First-principles data

We ran DFT-r2SCAN on LiMgNi$_2$H$_6$ (Fm-3m, cubic) and found that its volume per atom is 7.0 Å³/atom.
When Cu$_3$SnS$_5$ (R3m, rhombohedral) is calculated with DFT-PBEsol, the volume per atom is 18.4 Å³/atom.